molybdenum (#229), Cl-N pair (Cl on Mo's site and interstitial N), 108-atom host supercell
functional: PBEsol on rescaled r2SCAN geometries
remark: not checked against measurements; the interaction reaches far, so further shells and periodic images may matter
binding energy (of the most stable configuration found, positive if they attract): 1.208 eV

1T-HfS2 monolayer, free-standing, with adjacent upper-face and lower-face S vacancies at minimum separation and one Zn atom
functional: rev-vdW-DF2 on r2SCAN+rVV10 geometries
remark: the same calculation in r2SCAN+rVV10 missed its lab check
binding energy (at its deepest site, against the free atom, positive if bound): 0.97 eV
energy relative to an adatom on the pristine sheet (at its deepest site): -0.82 eV

Sr/1H-MoTe2 free-standing monolayer with one Te2 double vacancy, both Te atoms of a column removed (one Sr atom)
functional: HSE06+rVV10 on r2SCAN+rVV10 geometries
remark: the same calculation in r2SCAN+rVV10 missed its lab check
binding energy (at its deepest site, against the free atom, positive if bound): 5.43 eV
energy relative to the free atom (at the transition state for passing through): -3.10 eV
energy relative to an adatom on the pristine sheet (at its deepest site): -3.95 eV
energy relative to an adatom on the pristine sheet (at the transition state for passing through): -1.61 eV

one O atom on freestanding graphene with a di-vacancy
functional: r2SCAN+rVV10
remark: barely checked against measurements
binding energy (at its deepest site, against the free atom, positive if bound): 7.22 eV
energy relative to ½ O2 (at its deepest site): -4.41 eV
energy relative to an adatom on the pristine sheet (at its deepest site): -5.42 eV

copper (#225), Ta-P pair (Ta on Cu's site and P on Cu's site), 108-site cell, d_pair = 2.52 Å, site-to-site distance 2.53 Å, 4 host neighbors in common
functional: DFT (r2SCAN)
remark: this method missed its lab check on indium's pairs in Cu and Ag
binding energy (positive if they attract): 0.324 eV

ruthenium (#194), Mn-Mn pair (Mn on Ru's site), 96-site supercell, 5.05 Å apart, on lattice sites 5.06 Å apart, sharing 1 host neighbour, antiparallel moments
functional: PBEsol on rescaled r2SCAN geometries
remark: the same calculation in r2SCAN missed its lab check on indium's pairs in Cu and Ag; the functionals find different magnetic states
binding energy (positive if they attract): 0.006 eV

single Sc atom on freestanding GaSe monolayer with one Se vacancy in the top Se layer
functional: HSE06+rVV10 on r2SCAN+rVV10 geometries
remark: the same calculation in r2SCAN+rVV10 missed its lab check; a lower state that displaces an atom of the sheet isn't counted
binding energy (at its deepest site, against the free atom, positive if bound): 3.62 eV
energy relative to an adatom on the pristine sheet (at its deepest site): -1.43 eV

one Br atom on free-standing monolayer 1H-MoS2 with O in place of one S of the upper face
functional: RPBE-D3(0) on r2SCAN+rVV10 geometries
remark: barely checked against measurements
binding energy (at its deepest site, against the free atom, positive if bound): 0.72 eV
energy relative to ½ Br2 (at its deepest site): 0.40 eV
energy relative to an adatom on the pristine sheet (at its deepest site): 0.00 eV

one H atom on freestanding graphene with a di-vacancy
functional: rev-vdW-DF2 on r2SCAN+rVV10 geometries
remark: barely checked against measurements
binding energy (at its deepest site, against the free atom, positive if bound): 2.32 eV

individual Re atom on a free-standing 1H-MoSe2 membrane with a hole of one Mo atom and the six Se atoms bonded to it
functional: r2SCAN+rVV10
remark: this method missed its lab check; includes a lasting relaxation of the sheet; the empty opening is metastable; a lower state that displaces an atom of the sheet isn't counted
binding energy (at its deepest site, against the free atom, positive if bound): 7.46 eV
energy relative to bulk Re (at its deepest site): 0.49 eV
energy relative to an adatom on the pristine sheet (at its deepest site): -6.15 eV

Al (Fm-3m), Cu-S pair (Cu on Al's site and S off-centre on a vacant Al site), 108-site supercell, 5.08 Å apart, on lattice sites 4.88 Å apart, sharing no host neighbours, S beside 3 Al
functional: PBEsol on rescaled r2SCAN geometries
remark: the same calculation in r2SCAN missed its lab check on indium's pairs in Cu and Ag; may include binding to the vacancy beside S; may not be converged with the k-mesh
binding energy (positive if they attract): 0.023 eV

single Cd atom on freestanding monolayer 1H-MoSe2 with one Mo and three adjacent Se atoms removed from the upper face
functional: RPBE on r2SCAN+rVV10 geometries
remark: the same calculation in r2SCAN+rVV10 missed its lab check
binding energy (at its deepest site, against the free atom, positive if bound): 0.27 eV
energy relative to the free atom (at the transition state for passing through): 0.07 eV
energy relative to an adatom on the pristine sheet (at its deepest site): -0.43 eV
energy relative to an adatom on the pristine sheet (at the transition state for passing through): -0.08 eV

lone Cd atom on a substrate-free pristine 1T-PtS2 single layer
functional: HSE06+rVV10 on r2SCAN+rVV10 geometries
remark: the same calculation in r2SCAN+rVV10 missed its lab check; may not be converged
binding energy (at its deepest site, against the free atom, positive if bound): 0.22 eV

one lead atom on free-standing monolayer 1H-MoSe2 with one molybdenum vacancy
functional: RPBE on r2SCAN+rVV10 geometries
remark: the same calculation in r2SCAN+rVV10 missed its lab check
binding energy (at its deepest site, against the free atom, positive if bound): 2.60 eV
energy relative to the free atom (at the transition state for passing through): -1.46 eV
energy relative to an adatom on the pristine sheet (at its deepest site): -2.05 eV
energy relative to an adatom on the pristine sheet (at the transition state for passing through): -0.91 eV

one hafnium atom on an unsupported 1T-phase HfSe2 monolayer with one selenium vacancy on the upper side
functional: HSE06+rVV10 on r2SCAN+rVV10 geometries
remark: the same calculation in r2SCAN+rVV10 missed its lab check; a site away from the opening is lower
binding energy (at its deepest site, against the free atom, positive if bound): 5.01 eV
energy relative to an adatom on the pristine sheet (at its deepest site): -0.51 eV

one Se atom on free-standing monolayer h-BN with a single B vacancy whose 3 rim atoms are replaced by O
functional: r2SCAN+rVV10
remark: barely checked against measurements
binding energy (at its deepest site, against the free atom, positive if bound): 0.49 eV
energy relative to an adatom on the pristine sheet (at its deepest site): -0.04 eV

individual Zr atom on a free-standing 1H-MoSe2 membrane with a hole of one Mo atom and the six Se atoms bonded to it
functional: RPBE on r2SCAN+rVV10 geometries
remark: the same calculation in r2SCAN+rVV10 missed its lab check; includes a lasting relaxation of the sheet; the empty opening is metastable
binding energy (at its deepest site, against the free atom, positive if bound): 8.54 eV
energy relative to the free atom (at the transition state for passing through): -8.33 eV
energy relative to an adatom on the pristine sheet (at its deepest site): -6.66 eV
energy relative to an adatom on the pristine sheet (at the transition state for passing through): -6.45 eV

single Ca atom on suspended single-layer 1H-WSe2 with one V_Se in the top face
functional: HSE06+rVV10 on r2SCAN+rVV10 geometries
remark: the same calculation in r2SCAN+rVV10 missed its lab check
binding energy (at its deepest site, against the free atom, positive if bound): 3.38 eV
energy relative to the free atom (at the transition state for passing through): 2.75 eV
energy relative to an adatom on the pristine sheet (at its deepest site): -2.63 eV
energy relative to an adatom on the pristine sheet (at the transition state for passing through): 3.49 eV

nickel monosilicide (#62), N-O pair (N off-centre on a vacant Ni site and O off-centre on a vacant Ni site), MnP structure, supercell of 96 lattice sites, interatomic distance 2.67 Å, site-to-site distance 3.85 Å, 1 shared host neighbour(s), N bonded to 3 Si and 1 Ni, O bonded to 3 Si
functional: RPBE on rescaled r2SCAN geometries
remark: not checked against measurements; may include binding to the vacancies beside the guests; the interaction reaches far, so further shells and periodic images may matter
binding energy (positive if they attract): 0.595 eV

CuAl2 (I4/mcm), C-F pair (interstitial C and interstitial F), θ phase structure, 96-site supercell
functional: RPBE on rescaled r2SCAN geometries
remark: not checked against measurements; the interaction reaches far, so further shells and periodic images may matter
binding energy (of the most stable configuration found, positive if they attract): 0.210 eV

single Sc atom on freestanding InSe monolayer with one Se vacancy in the top Se layer
functional: HSE06+rVV10 on r2SCAN+rVV10 geometries
remark: the same calculation in r2SCAN+rVV10 missed its lab check; a lower state that displaces an atom of the sheet isn't counted
binding energy (at its deepest site, against the free atom, positive if bound): 3.42 eV
energy relative to an adatom on the pristine sheet (at its deepest site): -0.57 eV

one Cl atom on free-standing h-BN monolayer with a V4 pore (one N plus three neighbours removed) whose 6 rim atoms each bond one H
functional: RPBE-D3(0) on r2SCAN+rVV10 geometries
remark: barely checked against measurements
binding energy (at its deepest site, against the free atom, positive if bound): 0.94 eV
energy relative to ½ Cl2 (at its deepest site): 0.36 eV
energy relative to an adatom on the pristine sheet (at its deepest site): -0.32 eV

lone Sc atom on a substrate-free pristine 1T-HfS2 single layer
functional: RPBE on r2SCAN+rVV10 geometries
remark: the same calculation in r2SCAN+rVV10 missed its lab check; may not be converged
binding energy (at its deepest site, against the free atom, positive if bound): 3.82 eV
energy relative to the free atom (at the transition state for passing through): -0.82 eV

individual Re atom on a free-standing 1H-WSe2 membrane with a hole of one W atom and the six Se atoms bonded to it
functional: HSE06+rVV10 on r2SCAN+rVV10 geometries
remark: the same calculation in r2SCAN+rVV10 missed its lab check; the empty opening is metastable
binding energy (at its deepest site, against the free atom, positive if bound): 7.30 eV
energy relative to an adatom on the pristine sheet (at its deepest site): -6.75 eV